- gaseous Bi(OH)2⁺, singlet, cation of: dihydroxobismuth: ωB97X-D3(BJ) length of the shortest bond between central Bi and ligand O 1.964 Å, max. central atom-ligand distance d(Bi-O) 1.981 Å, O–Bi–O angle 93 degrees